Simulation summary

| compound | case | theory | remark | result |
|---|---|---|---|---|
| oxygen-vacancy–nitrogen complex near the interface of o-Hf$_{0.5}$Zr$_{0.5}$O$_{2}$(100) grown on a-Al$_{2}$O$_{3}$ | 0.7 Å deep in a-Al$_{2}$O$_{3}$, measured from interface 1 | HISS | one site in one model; the passivant doesn't stay bonded at the defect; the defect moves or rebonds away from this site; includes a wider rearrangement of the stack; the same calculation in HSE06 missed its lab check | transition level above valence band of orthorhombic Hf0.5Zr0.5O2 (+4/+2) 2.07 eV |
| an O vacancy with added 2 H near the interface of orthorhombic Hf0.5Zr0.5O2(100) on amorphous SiO2 | 0.6 Å into the amorphous SiO2 from interface 1 | TASK | one site in one model; a metastable level in HSE06; the same calculation in HSE06 missed its lab check | transition level above valence band of orthorhombic Hf0.5Zr0.5O2 (+2/+1) 4.43 eV; transition level above valence band of orthorhombic Hf0.5Zr0.5O2 (+1/0) 2.12 eV |